With r2SCAN+rVV10, we obtain for monoclinic PuNa2GeSe4 (P2/m, #10) a calculated bandgap of 0.30 eV.
Calculations on orthorhombic PuZnO4 (Pnc2, #30) with DFT-HSE06 yield a calculated bandgap of 2.29 eV.
Calculations on tetragonal GeS (I4/m, #87) with DFT-HSE06 yield a calculated bandgap of 1.87 eV. As measured, GeS (Pnma) has a band gap of 1.8 eV (300 K).
With DFT-HSE06, we obtain for orthorhombic CuLa2AsS5 (Cmc21, #36) a calculated bandgap of 1.16 eV.
Calculations on tetragonal Pd9VY2 (P4/mmm, #123) with DFT-r2SCAN yield a calculated bandgap of 0.00 eV.
With DFT-HSE06, we obtain for tetragonal AlTcGe (I4mm, #107) a calculated bandgap of 0.99 eV.
Calculations on orthorhombic Sn2Li7 (Cmmm, #65) with DFT-r2SCAN yield a calculated bandgap of 0.00 eV.
With DFT-HSE06, we obtain for beta-V2O5 a calculated bandgap of 2.89 eV. Experimentally, V2O5 (Pmmn) has a band gap of 2.17 eV.
With DFT-r2SCAN, we obtain for Mg2Ni3Si2 (Pmma) a calculated bandgap of 0.00 eV.
With DFT-HSE06, we obtain for triclinic C12H12Br6N6Re (P-1, #2) a calculated bandgap of 2.98 eV.
Calculations on hexagonal Ti3N2S (P63/mmc, #194) with DFT-r2SCAN yield a calculated bandgap of 0.00 eV.
Calculations on triclinic C9H12N2O7S (P-1, #2) with DFT-HSE06 yield a calculated bandgap of 4.05 eV.